With HSE, we obtain for rhombohedral Sr-Ag-Ga compound SrAg2Ga [R-3m] (under uniaxial strain of -0.8% in the [1-100] direction) a mean atomic volume of 24.9 Å³ per atom. Calculations on cubic titanium zinc silicide (Ti6ZnSi) [Pm-3] with PET-OMAD-S (machine-learned potential) yield a frequency of the lowest Γ-point optical mode (negative values denote imaginary frequencies) of 158.2 cm⁻¹.